Calculated properties

r2SCAN+rVV10 run on RbCuSb2Te4 [P2/m] finished: total magnetic moment per atom = 0.00 Bohr magnetons per atom
r2SCANh run on Ba3 Li4 N6 Ti2 [P2₁/c] finished: total magnetic moment per atom = 0.00 Bohr magnetons per atom
r²SCAN run on F6 Hg2 Mn2 O1 [Fd3̄m] (remark: the magnetic order is undecided) finished: total magnetic moment per atom = 0.84 Bohr magnetons per atom
GGA-PBE run on Ba2 Sb2 Zn1 [Ibam] finished: total magnetic moment per atom = 0.00 Bohr magnetons per atom
r²SCAN run on Cr3 Hf1 Mg1 N5 [P1̄] finished: total magnetic moment per atom = 0.00 Bohr magnetons per atom
r²SCAN run on CsGdPt6Be2 [P6/mmm] finished: total magnetic moment per atom = 0.71 Bohr magnetons per atom
r²SCAN run on Ba1 O3 Sb1 [Fm3̄m] finished: total magnetic moment per atom = 0.00 Bohr magnetons per atom
r²SCAN run on Ca1 F6 Li1 Ti1 [P3̄1c] finished: total magnetic moment per atom = 0.11 Bohr magnetons per atom
r²SCAN run on Pa1 Pd2 Sn1 [Fm3̄m] finished: total magnetic moment per atom = 0.18 Bohr magnetons per atom
r²SCAN run on K1 Mn1 O4 Tl1 [P3̄m1] finished: total magnetic moment per atom = 0.14 Bohr magnetons per atom
vdW-DF-cx run on La2RhRuI2 [P-3m1] (remark: the magnetic order is undecided) finished: total magnetic moment per atom = 0.06 Bohr magnetons per atom
r²SCAN run on F1 Fe1 H2 O2 [C2] finished: total magnetic moment per atom = 0.00 Bohr magnetons per atom
r²SCAN run on Cu1 Ni1 Pd2 Te2 [P4̄m2] finished: total magnetic moment per atom = 0.00 Bohr magnetons per atom
r²SCAN run on F4 I1 K1 O1 [P2₁/m] finished: total magnetic moment per atom = 0.00 Bohr magnetons per atom
GGA-PBE run on HoPtSi [Pnma] (remark: 4f moments left out) finished: total magnetic moment per atom = 0.00 Bohr magnetons per atom
r²SCAN run on Pt2 Sc1 Sn1 [P6₃/mmc] finished: total magnetic moment per atom = 0.00 Bohr magnetons per atom